First-principles data

CCu<sub>2</sub> (Fm-3m) | r2SCAN | lowest optical phonon at the zone centre (negative if imaginary) 207.9 cm⁻¹